Simulation summary

With DFT-PBE, we obtain for the trigonal C3 Ge3 Si2(11-20) surface (#156) (4.9 Å slab) a workfunction of 4.51 eV.
With DFT-PBEsol, we obtain for the (010) face of monoclinic CuIn2 intermetallic (#12) (5.2 Å slab) a workfunction of 4.27 eV.
With r2SCAN+SOC, we obtain for the (11-20) face of trigonal NbAlMo intermetallic (#156) (9.0 Å slab) a workfunction of 4.42 eV.
With DFT-PBE, we obtain for the (001) face of tetragonal CoGa2 intermetallic (#123) (5.7 Å slab) a workfunction of 4.30 eV.
Calculations on the orthorhombic Ge1 Pd2 Si1(100) surface (#31) (6.9 Å slab) with DFT-PBE yield a workfunction of 4.53 eV.
Calculations on the (001) face of tetragonal AuZr2 intermetallic (#139) (11.4 Å slab) with DFT (LDA) yield a workfunction of 4.21 eV.
Calculations on the (001) surface of FeB-type TiSi (Pnma) (5.0 Å film) with DFT-PBEsol yield a workfunction of 4.36 eV.
With DFT (LDA), we obtain for the (110) face of tetragonal Mn2ZnAl intermetallic (#123) (7.7 Å slab) a workfunction of 4.47 eV.
With optB88-vdW, we obtain for the MnP-type PtSi(010) surface (5.4 Å slab) a workfunction of 5.03 eV. As measured, PtSi (Pnma) has a work function of 5.4 eV (approximate mid-value of reported values).
With DFT-r2SCAN, we obtain for the (100) surface of TiNiSi2 (Pmn21) (3.8 Å film) a workfunction of 4.59 eV.
With DFT-r2SCAN, we obtain for the (111) surface of CuAu3 (Pm-3m) (9.2 Å film) a workfunction of 4.98 eV.
Calculations on the orthorhombic As1 Nb6 P5(010) surface (#44) (5.0 Å slab) with DFT-PBEsol yield a workfunction of 4.65 eV.
With rev-vdW-DF2, we obtain for an atomically thin sheet of rhombohedral iron bismuth selenide FeBi2Se4 (#166) (2-layer-thick film) a workfunction of 5.10 eV.
With DFT-PBEsol, we obtain for the (001) face of monoclinic RuCo4 intermetallic (#12) (10.5 Å slab) a workfunction of 4.39 eV.
Calculations on the zeta-Fe2N-type W2C(001) surface (5.2 Å slab) with DFT-PBEsol yield a workfunction of 4.14 eV. As measured, W2C (phase not stated) has a work function of 4.58 eV (thermionic emission).
Calculations on the 4H hexagonal Ag(10-10) surface (10.2 Å slab) with DFT-PBE yield a workfunction of 4.31 eV. When Ag (Fm-3m) is measured, the work function is 4.26 eV (flagged relatively uncertain, photoemission).